According to harmonic transition-state theory on rev-vdW-DF2, the reaction HCOOH* → HCO* + OH* on Ru(0001) precovered with 2.0 CH2CHCHCH2 per nm² (1.02 nm² cell) (remark: this method missed its lab check on clean surfaces' barriers; an adsorbed state may be short-lived) has a log10 of the backward rate constant in s⁻¹ (300 °C, per site at unit coverages) of 4.7.
According to r2SCAN molecular dynamics, the recoil ejection of Cl from the surface of clean Ge(100)-p(2×2) buckled-dimer surface after addition of 6.3 Cl atoms per nm² (single trajectory, topmost Cl bonded to 1 surface Ge atom and given 4.026 eV of kinetic energy along the outward normal, 1.28 nm² supercell, T = 0 K) has a force pulling the Cl back (at 13.21 fs) of 2.43 eV/Å, a force pulling the Cl back (at 25.29 fs) of 2.05 eV/Å, a force pulling the Cl back (at 43.78 fs) of 1.47 eV/Å, a force pulling the Cl back (at 68.38 fs) of 0.65 eV/Å and a force pulling the Cl back (at 99.64 fs) of 0.28 eV/Å.
According to RPBE//r2SCAN+rVV10, the reaction PbBr* + F* → Pb vacancy + PbFBr(g) at a top Pb atom (originally bonded to 7 F) on β-PbF2 (111) surface (surface area of 1.35 nm² per cell) (remark: not checked against measurements; may include a rearrangement of the surface; the vacancy's form may be peculiar to r2SCAN+rVV10) has a desorption energy of the etch product of 1.79 eV.
According to DD-RSH-CAM, Bi on Se's site in GeAsSe (Pnna) (remark: spin-orbit coupling matters here, and is left out; this method missed its lab check) has a transition level above valence band (+1/0) of 0.89 eV, a transition level below conduction band (+1/0) of 1.57 eV, a transition level above valence band (0/-1) of 1.57 eV and a transition level below conduction band (0/-1) of 0.89 eV.
At the r2SCAN-D4//ωB97X-D3(BJ) level, the gas-phase ion-pair formation e⁻ + W(O)Et4 → W(O)Et3⁺ + C2H5⁻ + e⁻ (remark: not checked against measurements) shows a thermochemical threshold energy at 0 K of 8.14 eV.
According to r²SCAN, an O atom (bonded to 4 In; 3.13 Å from the defect) at an O vacancy (charge 0; the missing O was bonded to 4 In; nearest metals In at 1.4 Å, In at 2.0 Å, In at 2.4 Å, In at 2.5 Å and Zn at 3.3 Å) in non-crystalline In-Zn oxide of metal composition In:Zn = 1:1 (remark: such values missed their lab check; a learned potential made the glass) has a quadrupole coupling C_Q of ¹⁷O of -1.04 MHz and a field-gradient asymmetry η of 0.69.
At the ωB97M-V/SMD//B3LYP-D4 level, the wet-etch step in which aqueous OH⁻ breaks the Si-Ge bond of the SiGe cluster model Si(GeH3)(OH)2-GeH3 (1 M etchant, no further explicit water, associative path) (remark: this method missed its lab check; with so few waters the separated reactants lie too high, so the etchant seems too reactive) shows an electronic energy of the product complex relative to the separated reactants of -168.1 kJ/mol.
According to ωB97M-V/C-PCM//B3LYP-D4, the wet-etch step in which aqueous HF2⁻ breaks the Si-N bond of the SiCN cluster model SiF3-NHSi(CH3)3 (plus 3 explicit H2O, etchant conc. 1 M, proceeding associatively) (remark: this method missed its lab check) has a Gibbs energy of the fourth transition state relative to the separated reactants (Si-N breaks and H transfer, 25 °C) of -10.5 kJ/mol and a Gibbs energy of the product complex relative to the separated reactants (25 °C) of -77.4 kJ/mol.
According to PBEsol ΔSCF on r2SCAN geometries, Be incorporated on the Ga sublattice complexed with S incorporated on the N sublattice (BeGa–SN) in alpha-gallium mononitride (charge 0, atom: Be with 3 N at 1.75 to 1.76 Å and 1 S at 2.14 Å, part of the defect) (remark: such values missed their lab check, which had only other elements) has a core-level Be 1s binding-energy shift (relative to Be on Ga's site at charge -1) of 0.43 eV.
At the r²SCAN level, a Zn atom (bonded to 5 O; 3.56 Å from the defect) at interstitial H (charge +1; as a hydroxyl; nearest metals Ga at 2.5 Å, In at 2.6 Å, In at 2.8 Å, In at 3.1 Å and In at 3.3 Å) in amorphous mixed oxide of indium, gallium and zinc in the atomic proportions 3:2:1 (remark: such values missed their lab check; a learned potential made the glass) shows a quadrupole coupling C_Q of ⁶⁷Zn of -6.7 MHz and a field-gradient asymmetry η of 0.78.
According to r2SCAN+rVV10, the ligand transfer F* + AlCl(CH3)2 → Cl* + AlF(CH3)2, which hands Cl to a top La atom (originally bonded to 9 F; already with 1 Cl in place of as many F) on LaF3(0001) (1.33 nm² cell) (remark: this method missed its lab check on barriers; a higher saddle may lie on the way; a lower path may exist; other bonds change too; the products lie above the transition state; the saddle covers only part of the step; the saddle may be that of another motion) has an activation barrier (from the adsorbed state) of 0.36 eV and a transition-state energy (relative to the separated reactants) of -1.49 eV.
According to r2SCAN on r2SCAN+rVV10 geometries, reacted HNMe2 (turned into C2H8N (with H from the slab, with no bond to the surface)) on hydroxylated anatase TiO2(001), with 4.7 terminal OH per nm² (coverage 0.78 per nm²) (remark: the real surface's full reconstruction is left out; other products may be lower) has a shift of the vacuum level by the adsorbate (relative to the adsorbate-free surface) of -1.17 eV.
According to r²SCAN, tetragonal diplatinum silicide (Pt2Si) (I4/mmm, no. 139) (under [001] uniaxial tensile stress) (remark: past the first instability in r2SCAN) has a volume change (at 47.5% tensile strain) of 26.6 %.
At the r2SCAN+rVV10 level, the etch step *Mg + *OH + HI(g) → *Mg-I + H2O(g) (HI turning OH into H2O) on hydroxylated MgO(111), with 13.1 bridging OH per nm² (0.91 nm² cell) (remark: not checked against measurements) shows a reaction energy (from the separated reactants to the separated products) of -0.35 eV.
At the r2SCAN-D4/SMD//B3LYP-D4 level, the aqueous oxidation of the Si-Si bond of SiH3-SiH3 (a cluster model of silicon) by H2O2 with HCl (3 further explicit waters, etchant at 1 mol/L, its parts already together, multistep oxidation) (remark: this method missed its lab check; in ωB97M-V/SMD it lies below a neighboring minimum, so is no barrier from that side) shows a Gibbs energy of the second transition state relative to the separated reactants (Si-O forms, Si-Si breaks and O-O breaks, 25 °C) of 110.4 kJ/mol.
At the r²SCAN level, interstitial Cu at the As core of the 30° Shockley partial in AlAs (F-43m) (Burgers vector 1/6⟨112⟩, line along ⟨110⟩, glide plane (111), core structure: glide set, with its core atoms paired along the line, one defect per 16.1 Å of line) shows a distance from Cu to its nearest atom (in the bulk, charge +1) of 2.49 Å and a Löwdin charge of Cu (in the bulk, charge +1) of 0.83 e.
At the PBEsol on HSE06 geometries level, In incorporated on the Hf sublattice complexed with Y incorporated on the Hf sublattice (InHf–YHf) in monoclinic hafnium dioxide (P21/c, no. 14) (charge -1, spin 1/2, about C1 symmetry, nucleus: O with 2 Hf at 2.14 to 2.18 Å, 1 In at 2.19 Å and 1 Y at 2.32 Å, 2.47 Å from the atom with the most spin) (remark: this charge is never the stable one; the sign means little, as η is near 1) shows a quadrupole coupling eQVzz/h of ¹⁷O of -1.84 MHz.
At the rev-vdW-DF2 level, interstitial O in the subsurface region of the Ni-terminated δ-Ni2Si (100) surface (axes b < a < c, 1.9 O atoms/nm², most stable site up to 2.15 Å deep) (remark: a whole plane shifted sideways, so it may depend on the slab's size) shows a vibrational frequency of O in the fixed host (lowest of three modes) of 340 cm⁻¹, a vibrational frequency of O in the fixed host (middle of three modes) of 386 cm⁻¹ and a vibrational frequency of O in the fixed host (highest of three modes) of 485 cm⁻¹.
At the TASK on r2SCAN geometries level, InGaZnO4 (R3m) with As on 11.1% of the Zn sites (1.4×10²¹ cm⁻³) (crystal with Ga and Zn in separate layers, periodic array of neutral dopants, at the undoped r2SCAN lattice, site symmetry 1, no spin-orbit coupling) (remark: not checked against measurements; another form is close in energy, and other methods may prefer it) shows a shift on doping of the lowest level into which the conduction band edge splits of -1.980 eV, a spectral weight of the lowest level into which the conduction band edge splits of 12 %, a shift on doping of the second-lowest level into which the conduction band edge splits of 0.132 eV and a spectral weight of the second-lowest level into which the conduction band edge splits of 84 %.
At the HSE06 ΔSCF on r2SCAN+rVV10 geometries level, a C atom (bonded to N and 3 C) of intact adsorbed Ta(NtBu)(NEt2)3 on bare Si(100), with buckled dimers (p(2×2)) (coverage 0.42 per nm²) (remark: its lab check passed, but had no case like this; at best metastable, as a reacted form is lower) shows a core-level C 1s binding energy (from the vacuum level of the adsorbate-free surface, calibrated to one measured line) of 291.34 eV.
At the HSE06 on r2SCAN geometries level, an O atom (bonded to 3 In and 1 Ga at 1.89 to 2.46 Å) in amorphous In-Ga oxide (In:Ga = 2:1) (defect-free, quenched sample 4) (remark: such values missed their lab check; a learned potential made the glass) shows a quadrupole coupling C_Q of ¹⁷O of 3.08 MHz.
At the HSE06 ΔSCF on r2SCAN geometries level, an O atom (of a hydroxyl; neighbours Zn at 1.99 Å (which has 4 O), Zn at 2.15 Å (4 O), Zn at 2.18 Å (5 O); H at 0.997 Å; 1.0 Å from the defect) at interstitial H (charge +1; as a hydroxyl; nearest metals Zn at 2.2 Å, Zn at 2.4 Å, Zn at 2.6 Å, Zn at 2.7 Å and In at 2.8 Å) in amorphous In-Zn oxide (In:Zn = 1:5) (remark: a learned potential made the glass; without the cell's charged background, about 0.2 eV higher per unit of positive charge) shows a core-level O 1s binding-energy shift (relative to its element's mean in the defect-free film) of 1.35 eV.
According to r2SCAN+rVV10, the tetragonal polymorph of ZrO2 (P42/nmc) with 6.25% of its cation sites taken by Sc and 3.12% by W (relaxed lattice parameters and positions (zero stress), one Zr29Sc2WO64 SQS, no configurational averaging) has an effective coordination number of Sc of 6.4, a mean bond length of Sc of 2.162 Å, an effective coordination number of Zr of 6.7, a mean bond length of Zr of 2.154 Å, an effective coordination number of W of 4.1 and a mean bond length of W of 1.828 Å.
According to RPBE on r2SCAN geometries, lanthanum interstitial in amorphous Ru50Ti50 (relaxation started from the biggest holes in the network, averaged over sites) (remark: the same calculation in r2SCAN missed its lab check; a learned potential made the glass; single hops understate the barrier to diffusion) has a barrier of the easiest single hop of 1.18 eV.
According to LDA, BeO in the flat-layer P6_3/mmc-type hexagonal structure (planarity imposed), 16.7% of cation sites occupied by Zn (relaxed lattice parameters and positions (zero stress), one Be40Zn8O48 SQS, no configurational averaging) (remark: not checked against measurements) has an energy relative to the wurtzite phase of 298.8 meV per formula unit.
According to RPBE//rev-vdW-DF2, the reaction Ir(cyclo[C(CH2CH2)CHCHCHCH])(cod)* → Ir(cod)* + cyclo[C(CH2CH2)CHCHCHCH]* on Ir(100) (cod: 1,5-cyclooctadiene) (remark: this method puts whole depositions too far uphill; an adsorbate's ring lies on the surface, and has nearly left its metal) has a reaction energy (each species adsorbed separately) of -1.59 eV.
At the r²SCAN level, a Zn atom (neighbours O at 1.88, 1.90 and 1.92 Å; nearest metal Ga at 3.08 Å; 2.07 Å from the defect) at an O vacancy with one H 2.1 Å away (charge 0; as H on metal; the missing O was bonded to 1 Ga and 3 Zn; the metals nearest to the vacant site are Ga at 1.7 Å, Zn at 2.1 Å, Zn at 2.4 Å, Zn at 2.4 Å and Zn at 3.3 Å) in amorphous Ga-Zn oxide (Ga:Zn = 1:2) (remark: not checked against measurements; a learned potential made the glass; it may ionize in a larger cell; the isotropic part lacks core polarization; this form is never the stable one in HSE06) shows an isotropic ⁶⁷Zn hyperfine coupling of 7.6 MHz, a principal ⁶⁷Zn hyperfine value (smallest in size) of 4.3 MHz, a principal ⁶⁷Zn hyperfine value (middle in size) of 6.1 MHz and a principal ⁶⁷Zn hyperfine value (largest in size) of 12.3 MHz.
At the LAK on r2SCAN geometries level, an In atom (bonded to 5 O; 3.17 Å from the defect) at interstitial H (charge -1; as a hydroxyl; nearest metals Zn at 2.2 Å, Zn at 2.4 Å, In at 2.5 Å, Zn at 2.7 Å and In at 2.7 Å) in amorphous mixed oxide of indium, gallium and zinc in the atomic proportions 5:1:6 (remark: such values missed their lab check, which had only other elements; a learned potential made the glass; it may ionize in a larger cell; metals trap two of the electrons, and in HSE06 such forms are almost never as stable as charge +1) shows a quadrupole coupling C_Q of ¹¹⁵In of -230 MHz.
At the RPBE//rev-vdW-DF2 level, the elementary step Al(Me-amd)(CH3)2* → Al(CH3)2* + Me-amd* on the Al/Ru-terminated RuAl (110) facet (Me-amd: N,N'-dimethylacetamidinate) (remark: this method puts whole depositions too far uphill) shows a reaction energy (each species adsorbed separately) of -0.53 eV.
According to r²SCAN, an O atom (bonded to 3 Zn at 1.87 to 1.92 Å) in non-crystalline In-Zn oxide of metal composition In:Zn = 1:2 (sample 5, generated by quenching, no defect introduced) (remark: such values missed their lab check; a learned potential made the glass) has a quadrupole coupling C_Q of ¹⁷O of 2.43 MHz and a field-gradient asymmetry η of 0.38.
At the HISS level, a Ga vacancy near the HfO2/GaN(0001) interface (d = 1.6 Å from interface 2 into GaN, (000-1) N-face of GaN abutting HfO2, NN: 4 N) (remark: one site in one model; a metastable level in HSE06; the defect moves or rebonds away from this site; includes a wider rearrangement of the stack; not converged with the cell's size; the same calculation in HSE06 missed its lab check) shows a transition level above valence band of GaN (+4/+3) of 1.60 eV.
At the r²SCAN level, an O atom (bonded to 3 In and 1 Ga; 3.62 Å from the defect) at an O vacancy (charge 0; the missing O was bonded to 2 In and 2 Ga; nearest metals Ga at 1.3 Å, In at 1.9 Å, In at 2.2 Å, Ga at 2.6 Å and Ga at 3.6 Å) in non-crystalline In-Ga oxide of metal composition In:Ga = 1:1 (remark: such values missed their lab check; a learned potential made the glass) shows a quadrupole coupling C_Q of ¹⁷O of -3.97 MHz and a field-gradient asymmetry η of 0.42.